Simulation summary

crystal  case  functional  remark  result
amorphous O-Si-N (36.4 at.% Si and 18.2 at.% N, balance O)  point defect H_{N}, mean across sites, Fermi energy at the valence band edge, with molecular H2 and molecular N2 as reference states  DFT-r2SCAN  the same calculation in HSE06 failed its lab check in oxides; a learned potential made the glass; a lower structure may be missing  defect formation enthalpy in charge state +2 1.13 eV; defect formation enthalpy in charge state +1 2.48 eV; defect formation enthalpy in charge state 0 3.51 eV; defect formation enthalpy in charge state -1 7.04 eV
amorphous O-Ge (33.3 at.% Ge, balance O)  point defect Cl_{i}, averaged over sites  DFT-HSE06  this method failed its lab check; a learned potential made the glass  charge-state transition level (0/+) referenced to the VBM 2.09 eV; charge-state transition level (0/+) under the CBM 3.14 eV; charge-state transition level (−/0) referenced to the VBM 2.24 eV; charge-state transition level (−/0) under the CBM 2.98 eV; charge-state transition level (−/+) referenced to the VBM 2.16 eV; charge-state transition level (−/+) under the CBM 3.06 eV
amorphous Ta0.75Ga0.25O2.25  -  r2SCAN+rVV10  a learned potential made the glass  mass density 7.104 g cm⁻³; elastic modulus 89.018 GPa; average cation coordination number 5.359; average bond distance 1.948 Å; formation energy relative to the pure elements -2.815 eV/atom
Ni-Si glass (30 at.% Si, balance Ni)  -  DFT-r2SCAN  a learned potential made the glass; this method failed its lab check  total thermal conductivity k (600 K) 13.1 W/m·K
amorphous silicon yttrium aluminum oxynitride (Si0.58Y0.37Al0.05O0.822N0.646)  -  r2SCAN+rVV10  a learned potential made the glass  isochoric specific heat capacity from harmonic phonons at 500 K 0.697 J g⁻¹ K⁻¹; isochoric specific heat capacity from harmonic phonons at 600 K 0.735 J g⁻¹ K⁻¹
amorphous O-Hf (33.3 at.% Hf, balance O)  point defect C_{i}, averaged over sites  DFT-HSE06  this method failed its lab check; a learned potential made the glass  charge-state transition level (2+/4+) referenced to the VBM 2.89 eV; charge-state transition level (2+/4+) under the CBM 2.73 eV; charge-state transition level (0/2+) referenced to the VBM 3.76 eV; charge-state transition level (0/2+) under the CBM 1.86 eV; charge-state transition level (2−/0) referenced to the VBM 3.60 eV; charge-state transition level (2−/0) under the CBM 2.02 eV
amorphous Ta2O5  Sb on Ta's site, mean over sites  DFT-HSE06  this method missed its lab check; a learned potential made the glass; only 1 of 6 sites gave a value  vertical transition level (0 → -1) relative to the valence band maximum 4.60 eV; energy separation from the vertical 0 → -1 level up to the conduction band edge 0.20 eV
Ni-Si glass (20 at.% Si, balance Ni)  -  DFT-r2SCAN  a learned potential made the glass  mass density 8.112 g cm⁻³; average coordination number 12.152; average bond distance 2.465 Å; formation energy relative to the pure elements -0.230 eV/atom
amorphous Al0.68Mg0.32O1.34  -  r2SCAN+rVV10  a learned potential made the glass; this method failed its lab check; its conductivities tend to be low  kAF (T = 100 K) 0.592 W/m·K; kAF (T = 150 K) 0.934 W/m·K; kAF (T = 200 K) 1.19 W/m·K; kAF (T = 250 K) 1.37 W/m·K; kAF (T = 400 K) 1.67 W/m·K; kAF (T = 500 K) 1.76 W/m·K
amorphous Si80Mg20 oxide  -  r2SCAN+rVV10  a learned potential made the glass  mass density 2.40 g cm⁻³
amorphous Sc2O3  O vacancy, mean over sites  DFT-HSE06  this method missed its lab check; a learned potential made the glass; only 1 of 6 sites gave a value  vertical transition level (0 → -1) relative to the valence band maximum 5.79 eV; energy separation from the vertical 0 → -1 level up to the conduction band edge -0.20 eV
amorphous Al-O-N (42.9 at.% O and 14.3 at.% N, balance Al)  point defect V_{O}, averaged over sites  DFT-HSE06  this method missed its lab check in oxides; a learned potential made the glass; only 2 of 6 sites gave a value  vertical transition level (-1 → -2) relative to the valence band maximum 5.75 eV; energy separation from the vertical -1 → -2 level up to the conduction band edge -0.92 eV
amorphous SiC (atomic ratio Si:C = 10:90, 2.062 g/cm3)  -  r2SCAN+rVV10  a learned potential made the glass  Cahill-Pohl minimum thermal conductivity at 300 K 1.6 W/m·K; high-temperature k_min from the Cahill model 2.6 W/m·K; vL 10.7 km s⁻¹; vT 6.21 km s⁻¹
amorphous silicon-hydrogen (71 at.% Si and 29 at.% H, 2.056 g/cm3)  -  r2SCAN+rVV10  a learned potential made the glass; this method failed its lab check; its conductivities tend to be low  kAF (T = 100 K) 0.338 W/m·K; kAF (T = 150 K) 0.432 W/m·K; kAF (T = 200 K) 0.490 W/m·K; kAF (T = 250 K) 0.526 W/m·K; kAF (T = 400 K) 0.576 W/m·K; kAF (T = 500 K) 0.590 W/m·K
amorphous Hf0.37Al0.33Sc0.3O1.69  -  r2SCAN+rVV10  a learned potential made the glass  isochoric specific heat capacity from harmonic phonons at 500 K 0.508 J g⁻¹ K⁻¹; isochoric specific heat capacity from harmonic phonons at 600 K 0.528 J g⁻¹ K⁻¹
amorphous Ge34As26Se31Te9  -  r2SCAN+rVV10  a learned potential made the glass  isochoric specific heat capacity from harmonic phonons at 500 K 0.305 J g⁻¹ K⁻¹; isochoric specific heat capacity from harmonic phonons at 600 K 0.307 J g⁻¹ K⁻¹